Simulation summary

Compound  Space group  Case  Method  Remark  Result
cubic CuCo2Nb  #225  (001) biaxial strain, ε = +1.5%  AM05  -  calculated band gap 0.0 eV
tetragonal Hf3Sr2BaO9  #123  -  mBEEF  doubtful: it includes the strain energy of another functional's geometry  formation energy -3.7 eV per atom
trigonal SP2O6F2  #147  -  rVV10  -  calculated band gap 3.1 eV
CaRu3SnGe  P-6m2  -  HSE06  doubtful  bulk modulus 135 GPa